With r2SCAN, we obtain for MgCd4S3Te2 in #160 (lattice fixed to that of MgZn4S3Te2) a wavenumber of the lowest-lying optical phonon at the Brillouin zone centre (negative if imaginary) of -33.03 1/cm. With r2SCAN, we obtain for NaInAs2O7 in #5 (remark: without LO-TO splitting) a maximum zone-center phonon frequency (no LO-TO splitting) of 909 1/cm. With HSE06, we obtain for Ca3La4O9 in #155 a computed energy band gap of 4.83 eV. With PBEsol, we obtain for TaRu3Ge2 in #123 (-1.6% uniaxial deformation along [001]) (remark: without LO-TO splitting) a maximum zone-center phonon frequency (no LO-TO splitting) of 261 1/cm.